Simulation summary

| Formula | Case | Theory | Remark | Number of free carriers per dopant atom in the host bands |
|---|---|---|---|---|
| Ge-doped AlN (P63mc, 2.78% of Al sites substituted, 1.3×10²¹ cm⁻³) | neutral dopants in a periodic supercell, undoped r2SCAN lattice parameters, without SOC | HSE06 on r2SCAN geometries | not checked against measurements; one dopant per cell can't show mixed charge states | 0.00 |
| 2H-MoTe2 (P63/mmc) with Os on 4.17% of the Mo sites (5.4×10²⁰ cm⁻³) | bulk layered crystal, periodic array of neutral dopants, at the undoped r2SCAN+rVV10 lattice, site symmetry mm2, no spin-orbit coupling | HSE06 on r2SCAN+rVV10 geometries | not checked against measurements; one dopant per cell can't show mixed charge states | 0.00 |